Calculated properties

Task: estimate the r²SCAN+rVV10 result for orthorhombic SrYAgSSe2 in Cmcm.
Answer: CBM effective mass 0.63 m_0

Task: estimate the PBEsol result for a neutral F vacancy (5-fold site) in FrTl2F7 in Cmmm (30-atom cell, from the pure elements).
Answer: E_f 2.43 eV

Task: estimate the HSE06 result for an Y_Sn center in L12 Pt3Sn (1 in 8).
Answer: substitution energy E_sub -2.31 eV

Task: estimate the MS1 result for an As_Se center (site 1 of 4) in monoclinic TiZr2TaSe8 in C2/m (1 in 16).
Answer: density of electronic states g(E) within roughly 0.4 eV on either side of the Fermi level 0.297 states/eV per atom

Task: estimate the HSE06 result for the (110) surface of La8Ag2Al in C2/m (14.8 Å film).
Answer: E_vac − EF 2.72 eV

Q: What does r²SCAN give for CrIrAl2 in Fm-3m (remark: without LO-TO splitting)?
A: The highest-frequency Γ mode without LO–TO splitting is 338 cm^-1.

Task: estimate the HSE06 result for the (110) surface of tetragonal CoNiCuAl3 in P4mm (8.1 Å film).
Answer: calculated VBM–CBM gap 0.00 eV

Task: estimate the PBEsol result for rhombohedral Sc8CS4 in R-3m.
Answer: C33 163.8 GPa, C44 59.54 GPa and Poisson's ratio (Voigt–Reuss–Hill average) 0.245

Task: estimate the rVV10 result for HfTiVSe6 in Cm.
Answer: cell volume per atom 23.1 A^3/atom

Task: estimate the mBEEF result for Si substituting for As in LiFeAs2O7 in C2 (1 in 6).
Answer: calculated widest DOS gap near the Fermi level EF 0.562 eV and calculated electronic gap between occupied and empty levels 0.365 eV

Q: What does PBEsol give for tetragonal FeCoPt in I4mm?
A: The magnetic moment per atom is 1.56 Bohr magnetons per atom.

Task: estimate the HISS+SOC result for monoclinic Zr2V2C3N in C2/m.
Answer: density of electronic states g(E) within roughly 0.4 eV on either side of the Fermi level 0.275 states/eV per atom

Task: estimate the r²SCAN result for a (001)-oriented film of YScSb2 (about 8 Å thick ({110} on the underlying cubic axes), with P for the outermost Sb).
Answer: calculated VBM–CBM gap 0.36 eV

Task: estimate the optB88-vdW result for the (010) surface of orthorhombic HfTiSi in Pnma (9.1 Å film).
Answer: E_vac − EF 3.99 eV

Task: estimate the rev-vdW-DF2 result for the (001) surface of orthorhombic lithium oxide (Li2O) in Pnma (8.7 Å film) (remark: doubtful: it includes the strain energy of another functional's geometry).
Answer: surface energy γ 0.78 J m⁻²

Task: estimate the r²SCAN result for monoclinic MnPd4Pt in C2/m (remark: not the ground state).
Answer: average distance from Pt to its 12 nearest neighbors 2.763 Å and average distance from Pd to its 12 nearest neighbors 2.766 Å